First-principles data

r2SCAN+rVV10 run on AgCuZnSnTe₄ (I-4) finished: rigidity modulus = 19 GPa, elastic modulus (E) = 52 GPa
DFT-r2SCAN run on SrCoAl₄ (Pmma) finished: rigidity modulus = 50 GPa, elastic modulus (E) = 118 GPa